First-principles data

Formula, Space group, Functional, Result, expt.
ferrous metasilicate, "P21/c, no. 14", r2SCAN+U, formation energy from the elements -2.48 eV/atom, "formation enthalpy = -286 kcal/mol, or -2.48 eV/atom (clinoferrosilite)"
ScRh6Si4 (scandium rhodium silicide), "P-6m2, no. 187", DFT (r2SCAN), CIE 1976 lightness 76; a* 3; b* coordinate in CIELAB colour space 1; chroma C* 3, -